compound; space group; functional; CBM effective mass [mₑ]
LaHfSbO6; P312; DFT (PBEsol); 0.53